Simulation summary

- C4H10Te (space group P1): MS-PBEl hole mass (harmonic mean over directions) 3.555 m_e
- WMoS3Te, sheet, +0.8% biaxial strain in its plane: r2SCAN hole mass (harmonic mean over directions) 2.381 m_e, energy relative to the unstrained cell 1.767 meV/atom, mean in-plane stress, positive in tension 1.237 N/m